Simulation summary

formula & system & functional & remark & Cl 2p3/2 core-level shift (CLS) from the line of Cl bound to Si in gas-phase Si$_2$Cl$_6$ [eV] \\
\hline
bare monoclinic HfO2(001) & Cl atom (in Cl4Si2; bonded to Si; one of 4 alike) of reacted Si2Cl6 (split into Cl4Si2 (on O) and 2 × Cl (on Hf)), coverage 0.95 per nm² & HSE06 ΔSCF on r²SCAN+rVV10 geometries & not checked against measurements; the surface is metastable, as it has a lower form; other products may be lower & -1.89 \\